Simulation summary

Formula  System  Method  Remark  Initial-state O 1s core-level binding energy shift relative to the O average in the defect-free film [eV]  Initial-state O 1s core-level binding energy shift relative to the same atom in the defect-free structure [eV]
low-density amorphous structure of InGaZnO4 at 5.24 grams per cubic centimetre  O atom (bonded to 1 In and 2 Ga; 3.73 Å from the defect) at an O vacancy (charge 0; the missing O was bonded to 1 In, 1 Ga and 2 Zn; nearest metals Ga at 1.5 Å, In at 1.9 Å, Zn at 2.4 Å, Zn at 2.5 Å and Zn at 3.6 Å)  r2SCAN meta-GGA  not checked against measurements; a learned potential made the glass; with the core hole its sign may differ  0.07  -0.01